formula  space group  method  density [g/cm³]  experimental value
B₂O₃  P3₂  PBEsol  3.14  B2O3 (amorphous): density 1.844 g/cm³ (291 to 298 K)